tetragonal Lu2SnO [P4/nmm, No. 129]; r2SCAN+rVV10; bulk modulus K: 96 GPa
hexagonal LaSb [P-6m2, No. 187]; r2SCAN's bands fitted to HSE06's (with spin-orbit coupling); HSE06+SOC band gap of the bands used (negative for band overlap): 0.04 eV